Calculated properties

| Formula | Space group | Case | Theory | Remark | Surface energy [J/m²] |
|---|---|---|---|---|---|
| CuGa2AsTe2 | I-4m2 | (100) surface, 6.2 Å film | DFT-PBEsol | - | 0.53 |
| Ga1 Hf1 Ti1 Zn1 (100) surface | I-4m2, no. 119 | 6.2 Å slab | DFT-HSE06 | doubtful: it includes the strain energy of another functional's geometry | 1.77 |
| Ag1 Cu1 La2 (110) surface | P4/mmm, no. 123 | 10.5 Å slab | DFT-HSE06 | doubtful: it includes the strain energy of another functional's geometry | 0.80 |
| Ca1 Ni1 O3 (100) surface | I4/mcm, no. 140 | 10.1 Å slab | CHGNet 0.3.0 (machine-learned potential) | - | 0.71 |
| F6 Ni1 Rh1 (10-10) surface | R-3, no. 148 | 5.7 Å slab | DFT (LDA) | - | 0.88 |
| Al1 As5 Ga4 (010) surface | Cm, no. 8 | 8.1 Å slab | PBEsol+D3(BJ) | doubtful: it includes the strain energy of another functional's geometry | 0.98 |
| PdAuAgIn | I-4m2 | (100) surface, 4.2 Å film | DFT-HSE06 | doubtful: it includes the strain energy of another functional's geometry | 0.92 |
| Ag3 Mg1 (0001) surface | P6₃/mmc, no. 194 | 7.1 Å slab | DFT-HSE06 | doubtful: it includes the strain energy of another functional's geometry | 0.82 |
| Ga1 Pt4 Sn1 (101) surface | P4/mmm, no. 123 | 10.2 Å slab | DFT-PBEsol | - | 1.46 |
| Pb1 Se1 (11-20) surface | P6₃/mmc, no. 194 | 8.4 Å slab | BLYP | doubtful: it includes the strain energy of another functional's geometry | 0.13 |
| Al2 Lu1 Ni1 (110) surface | Cmcm, no. 63 | 11.1 Å slab | r²SCAN+rVV10 | - | 2.12 |
| Pd2 Sc1 Y1 (110) surface | Fm-3m, no. 225 | 4.8 Å slab | DFT-HSE06 | doubtful: it includes the strain energy of another functional's geometry | 1.00 |